DFT results

According to MACE-MPA-0+D3(BJ) (machine-learned potential), Al3NbO7 (space group Pnma) (remark: without LO-TO splitting) has a highest Γ-point phonon frequency of 997 cm-1.
According to PET-MAD-S 1.6 (machine-learned potential), InGaAlP$_3$ (space group P3m1) (remark: without LO-TO splitting) has a highest Γ-point phonon frequency of 439 cm-1.
According to PET-OMAD-S (machine-learned potential), Mg$_2$Hf$_4$CN (space group P$\bar{3}$m1) (remark: without LO-TO splitting) has a highest Γ-point phonon frequency of 622 cm-1.
At the PET-OMat-S (machine-learned potential) level, W$_2$CrMn$_3$ (space group R$\bar{3}$m) (remark: without LO-TO splitting) shows a highest Γ-point phonon frequency of 348 cm-1.
According to r2SCAN+D3(BJ)-ATM, Cs$_3$AsS$_4$ (space group I$\bar{4}$3m) (remark: without LO-TO splitting) has a highest Γ-point phonon frequency of 380 cm-1.
At the PET-OMAD-S+D3(BJ) (machine-learned potential) level, C$_8$H$_{12}$N$_4$ (space group P$\bar{1}$) (at 2 gigapascals) (remark: without LO-TO splitting) shows a highest Γ-point phonon frequency of 3097 cm-1.
At the DFT (r2SCAN) level, EuPt (space group P63/mmc) (remark: without LO-TO splitting) shows a highest Γ-point phonon frequency of 144 cm-1.
According to DFT (PBEsol), RhCu2 (space group Cmcm) (remark: without LO-TO splitting) has a highest Γ-point phonon frequency of 255 cm-1.
According to MACE-MPA-0 (machine-learned potential), HfGe$_2$Si$_3$N$_8$ (space group Pm) (remark: without LO-TO splitting) has a highest Γ-point phonon frequency of 933 cm-1.
According to DFT (PBEsol), MgPb$_3$Se$_4$ (space group P$\bar{4}$3m) (remark: without LO-TO splitting) has a highest Γ-point phonon frequency of 230 cm-1.
At the DFT (PBEsol) level, ZrRhAl (space group P$\bar{6}$2m) (remark: without LO-TO splitting) shows a highest Γ-point phonon frequency of 337 cm-1.
According to DFT (PBEsol), VCr$_2$GaB$_4$ (space group Pmmm) (remark: without LO-TO splitting) has a highest Γ-point phonon frequency of 927 cm-1.
At the SevenNet-l3i5 (machine-learned potential) level, NbCrIr$_6$ (space group P4/mmm) (remark: without LO-TO splitting) shows a highest Γ-point phonon frequency of 249 cm-1.
According to PET-MAD-S 1.6+D3(BJ) (machine-learned potential), C$_{52}$H$_{46}$O$_4$ (space group P$\bar{1}$) (remark: doubtful: the cell isn't fully relaxed; without LO-TO splitting) has a highest Γ-point phonon frequency of 3402 cm-1.
According to EAM (force field), Ta$_2$CoAg (space group Pmm2) (remark: doubtful: it relaxed to a cell whose proportions differ from the given one's by over 8%; without LO-TO splitting) has a highest Γ-point phonon frequency of 201 cm-1.
According to SOGGA, NbCu$_2$Al (space group Fm$\bar{3}$m) (remark: without LO-TO splitting) has a highest Γ-point phonon frequency of 280 cm-1.
At the DFT (r2SCAN) level, HfFeIr$_2$ (space group P4/mmm) (remark: doubtful: it relaxed to a cell whose proportions differ from the given one's by over 8%; without LO-TO splitting) shows a highest Γ-point phonon frequency of 222 cm-1.
According to hybrid DFT (HSE06), VCu$_3$ (space group Pm$\bar{3}$m) (remark: doubtful; without LO-TO splitting) has a highest Γ-point phonon frequency of 246 cm-1.
At the DFT (PBEsol) level, Cr$_4$Al (space group I4/m) (remark: without LO-TO splitting) shows a highest Γ-point phonon frequency of 404 cm-1.
According to DFT-LDA, PdAgSn4 (space group P4/mmm) (remark: without LO-TO splitting) has a highest Γ-point phonon frequency of 164 cm-1.
According to SevenNet-0 (machine-learned potential), LiCa$_2$RuO$_6$ (space group I4/m) (remark: without LO-TO splitting) has a highest Γ-point phonon frequency of 716 cm-1.
At the rVV10 level, MoTaS$_4$ (space group Pmmn) (remark: without LO-TO splitting) shows a highest Γ-point phonon frequency of 394 cm-1.
According to PET-MAD-S 1.6 (machine-learned potential), TiW2Cu (space group P4mm) (remark: without LO-TO splitting) has a highest Γ-point phonon frequency of 274 cm-1.
At the DFT (PBEsol) level, Si4Ge3Sn (space group Pmm2) (+1.5% biaxial strain in the (010) plane) (remark: without LO-TO splitting) shows a highest Γ-point phonon frequency of 393 cm-1.
At the PET-OMat-S (machine-learned potential) level, ordered Mg$_{0.5}$Cd$_{0.5}$S$_{0.75}$Se$_{0.25}$ (space group R3m) (remark: without LO-TO splitting) shows a highest Γ-point phonon frequency of 358 cm-1.
According to DFT (r2SCAN), USn (space group R$\bar{3}$m) (uniaxial strain ε = +1.6% along [0001]) (remark: doubtful; without LO-TO splitting) has a highest Γ-point phonon frequency of 138 cm-1.
According to PET-OMat-S (machine-learned potential), ordered Mg$_{0.2}$Zn$_{0.8}$S$_{0.6}$Te$_{0.4}$ (space group R3m) (remark: without LO-TO splitting) has a highest Γ-point phonon frequency of 327 cm-1.
According to PET-OMat-S (machine-learned potential), K$_2$HgSe$_2$ (space group C2/m) (remark: without LO-TO splitting) has a highest Γ-point phonon frequency of 247 cm-1.
At the PET-OMAD-S (machine-learned potential) level, MgPbSe$_2$ (space group I$\bar{4}$2d) (remark: without LO-TO splitting) shows a highest Γ-point phonon frequency of 260 cm-1.
At the PET-OMat-S (machine-learned potential) level, In6MoO12 (space group R-3) (remark: without LO-TO splitting) shows a highest Γ-point phonon frequency of 740 cm-1.
At the SevenNet-l3i5 (machine-learned potential) level, Tl3ClBr2 (space group P-3m1) (remark: without LO-TO splitting) shows a highest Γ-point phonon frequency of 127 cm-1.
According to SevenNet-0 (machine-learned potential), Cd3Pb4S3Se4 (space group R3m) (remark: without LO-TO splitting) has a highest Γ-point phonon frequency of 235 cm-1.